Computed values

compound; space group; case; theory; computed minimum direct energy gap [eV]
C2N2Se2Sr; C2/c; on the lattice of SrC2N2S2; HSE06@PBE; 4.476